Computed values

Li2AgTcCl8 in C2/m, #12 was studied in DFT (r2SCAN), where its effective mass of electrons along the crystallographic b axis equals 0.61 m_e and its electron effective mass along c equals 2.9 m_e. Within r²SCAN+rVV10, C4H10N2O2 in Pnma, #62 is found to have an effective mass of electrons along the crystallographic a axis of 1.9 m_e, an effective mass of electrons along the crystallographic b axis of 3.0 m_e and an electron effective mass along c of 3.2 m_e. Within DFT (r2SCAN), MgHgS2 in Cm, #8 is found to have an effective mass of electrons in the [101] direction of 0.11 m_e, an effective mass of electrons in the [10−1] direction of 0.33 m_e and an effective mass of electrons along the crystallographic b axis of 0.45 m_e. Within r²SCAN+U, TlGaUCl6 in P-31c is found to have an electron effective mass along c of 30 m_e. Within DFT (r2SCAN), BiReO4(OH)2 in P1 is found to have an effective mass of electrons at an angle of 14° to [011] of 0.73 m_e, an effective mass of electrons at an angle of 21° to [01−1] of 3.9 m_e and an electron effective mass m_e* at 21° from a of 4.6 m_e. Within DFT (r2SCAN), SrCaSn in P4/nmm, #129 is found to have a m_e* in the ab plane of 0.50 m_e and an electron effective mass along c of 0.25 m_e. Within r²SCAN+rVV10, C16H36Ag2N8O8 in P-1, #2 is found to have an electron effective mass m_e* at 20° from a of 1.1 m_e, a m_e* (17° from c*) of 1.4 m_e and a m_e* at 20° from b of 1.7 m_e. Within r²SCAN+rVV10, Rb3ZnCl5 in I4/mcm, #140 is found to have a m_e* in the ab plane of 0.47 m_e and an electron effective mass along c of 0.43 m_e. ZnS2O7 in P-1 was studied in DFT (r2SCAN), where its effective mass of electrons (18° from the normal to the a–c plane) equals 0.54 m_e, its electron effective mass m_e* at 20° from a equals 0.57 m_e and its m_e* (15° from c*) equals 0.59 m_e. Within DFT (r2SCAN), SrUO4 in R-3m is found to have a m_e* in the ab plane of 2.7 m_e. Within r²SCAN+rVV10, CuSnBr3 in C2/m, #12 is found to have an electron effective mass m_e* at 4° from a of 0.43 m_e, an effective mass of electrons along the crystallographic b axis of 0.73 m_e and a m_e* (4° from c*) of 11 m_e. Within r²SCAN+rVV10, C14H12CoN4 in C2/c is found to have an electron effective mass along c of 47 m_e.